- neutral hydrolysis in water of the Si–C linkage in SiF3–CH2OH (cluster model of a low-k film as made or after plasma exposure), model with 3 extra explicit waters, reacting associatively in pure water: LC-ωPBE-D3(BJ)/SMD//B3LYP-D4 (remark: this method missed its lab check) free energy of activation ΔG_act (25 °C, max. rise from reactants or any prior minimum) 128.4 kJ mol⁻¹, log10 of the Eyring rate constant per bond (s⁻¹) in pure water at 25 °C -9.7
- the aqueous cleavage of the Si-As bond of SiF3-AsH2 (a cluster model of arsenic-doped silicon) by HF2⁻, 3 further explicit waters, etchant at 1 mol/L, associative path: PBE0-D3(BJ)/SMD//B3LYP-D4 (remark: this method missed its lab check; rough, as its top isn't a saddle) free energy of activation ΔG_act (25 °C, max. rise from reactants or any prior minimum) 34.4 kJ mol⁻¹, lg(k/s⁻¹) per bond from Eyring theory at 25 °C and c(etchant) = 1 mol/L 6.8
- W–O bond cleavage in WO2(OH)-OWO2OH (WO3 cluster model) by HF2⁻ and NH4⁺ in aqueous solution, +3 explicit H2O, 1 M etchant in already associated form, alternative to the lowest route found, entering ligand binds the metal first: ωB97M-V/C-PCM//B3LYP-D4 (remark: this method missed its lab check; the metal has fewer neighbors than in many solids, so may react far more easily than its film; the metal may hold too few waters; ωB97M-V's barriers on metals are below measured ones; forms with a further bridge, which can be much lower, were left out) free energy of activation ΔG_act (25 °C, max. rise from reactants or any prior minimum) 71.7 kJ mol⁻¹
- aqueous cleavage of the Si-P bond of SiH2(OH)-PH2 (a cluster model of phosphorus-doped silicon) by HF with H3O⁺, 3 additional explicit water molecules, 1 M preassociated etchant, direct pathway without an adduct, not the lowest pathway found: ωB97M-V/C-PCM//B3LYP-D4 (remark: this method missed its lab check; rough, as a constrained structure stands in for a saddle) free energy of activation ΔG_act (25 °C, max. rise from reactants or any prior minimum) 76.3 kJ mol⁻¹